Simulation summary

Calculations on Zn-site Sn with added H close to the a-Al2O3/a-InGaZn4O7 interface (0.3 Å into the a-InGaZn4O7 from interface 1) with HISS (remark: one site in one model; the glass itself may hold the carrier; its depth differs with its charge; the same calculation in HSE06 missed its lab check) yield a (+3/+1) charge transition level above the a-InGaZn4O7 VBM of 2.51 eV. With r2SCAN, we obtain for oxygen vacancy with 2 incorporated hydrogen atoms near the interface of amorphous HfO2 on amorphous InGaZn4O7 (0.6 Å into the a-InGaZn4O7 from interface 1) (remark: one site in one model; one charge is only metastable; the same calculation in HSE06 missed its lab check) a (+2/+1) charge transition level above the a-InGaZn4O7 VBM of 3.67 eV.